Calculated properties

TPSS predicts that RhAsP (space group P21/c, #14) (remark: doubtful: it includes the strain energy of another functional's geometry) has a heat of formation of -0.5 eV per atom.
GGA-PBEsol predicts that Mg-site Li (site 1 of 2) in Mg3HfAu4 (space group P4/mmm, #123) (1 of 12 replaced) has a DOS near EF (about ±0.4 eV) of 0.455 states/eV per atom.
HSE gives Mn2Sn3O8(100) surface (space group C2/m, #12) (10.0 Å thick layer) a maximum atom-resolved spin moment of 4.358 μ_B.
SG4 gives MgIn2P2 (space group P63/mmc, #194) a DOS near EF (about ±0.4 eV) of 0.084 states/eV per atom.